Task: estimate the PBEsol (partly with r2SCAN force constants) + T-matrix and Boltzmann transport result for the Ta$_{\mathrm{Si}}$ defect in 3C-SiC in F-43m (charge +1, no free-carrier scattering, 1e20 defects/cm³) (remark: the same calculation in r2SCAN missed its lab check on dopants that give free carriers; from a small supercell, whose images affect the defect strongly).
Answer: average phonon-defect scattering rate at 2 THz due to the mass difference only 3.7 ns⁻¹, average phonon-defect scattering rate at 3 THz due to the mass difference only 51 ns⁻¹, average phonon-defect scattering rate at 4 THz due to the mass difference only 690 ns⁻¹, average phonon-defect scattering rate at 6 THz due to the mass difference only 120 ns⁻¹, average phonon-defect scattering rate at 8 THz due to the mass difference only 65 ns⁻¹ and average phonon-defect scattering rate at 12 THz due to the mass difference only 68 ns⁻¹